Calculated properties

With DFT (r2SCAN), we obtain for an O atom (bonded to 1 In, 1 Ga and 2 Zn; 3.67 Å from the defect) at an O vacancy (charge 0; the missing O was bonded to 2 In and 1 Ga; nearest metals Ga at 1.6 Å, In at 1.7 Å, In at 2.5 Å, In at 3.5 Å and In at 3.5 Å) in amorphous InGaZnO4 (cooled at 270 K/ps) (remark: not checked against measurements; a learned potential made the glass; with the core hole its sign may differ) an initial-state oxygen 1s core-electron binding energy minus its mean value in the film without defects of 0.54 eV and an initial-state ΔBE(O 1s) vs. the same atom without the defect of -0.10 eV.